Simulation summary

the lead titanium oxide PbTi2O6 [C2/m, #12] was studied in derived from DFT (r²SCAN), where its Eg (r2SCAN starting point of G0W0) equals 1.53 eV.
pyrochlore Nd2Pt2O7 was studied in r2SCAN, where its formation enthalpy equals -2.12 eV atom⁻¹.